amorphous form of InGaZnO4, O atom (bonded to 1 In, 1 Ga and 2 Zn; to 1 In, 1 Ga and 1 Zn without the defect; 3.35 Å from the defect) at interstitial H (charge -1; as a hydroxyl; nearest metals Zn at 2.4 Å, In at 2.6 Å, In at 2.6 Å, Zn at 2.8 Å and In at 3.2 Å) by LAK on r²SCAN geometries (remark: such values missed their lab check; a learned potential made the glass; it may ionize in a larger cell; metals trap two of the electrons, and in HSE06 such forms are almost never as stable as charge +1; includes a lasting rearrangement of the glass) → ¹⁷O NMR quadrupolar coupling parameter C_Q 2.01 MHz